Crystal  Space group  Case  Functional  Calculated energy band gap [eV]  measured
ErCoAg  Imma  on the lattice of ErCoZn  HSE06 hybrid DFT  0.00  -
platinum sulfide PtS  P42/mmc, #131  under 9 GPa  HSE06 hybrid DFT  1.60  PtS (P42/mmc) at ambient pressure: optical gap 0.8 eV (300 K, direct)
InAl3P3As  Pmm2  at 3 GPa  GGA-PBEsol  1.21  -
CsKLi2Cl4  Cmmm  -  HSE06 hybrid DFT  5.47  -
In2AlAs3  P-3m1  -  HSE06 hybrid DFT  0.00  -
Hf-Ti-Au compound HfTiAu  P4/nmm, #129  -  HSE06 hybrid DFT  0.00  -
CaHfGeO5  C2/c  +1% biaxial strain in the (001) plane  HSE06 hybrid DFT  5.61  -
rubidium magnesium chloride RbMgCl3  Pm-3m, #221  (110) biaxial strain, ε∥ = +1%, ε⊥ = 0  HSE06 hybrid DFT  5.53  -
Ca-Pt-Zn compound CaPtZn2  P4/mmm, #123  -  WC  0.00  -
Be3Zn5S7Se  P3m1, #156  -  DD-r2SCANH  3.83  -
AlB2-type TiB2  P6/mmm, #191  -  r2SCAN+SOC  0.00  band gap 0 eV (a metal, no gap)
CaAu2In2  I4/mmm  -  AM05  0.00  -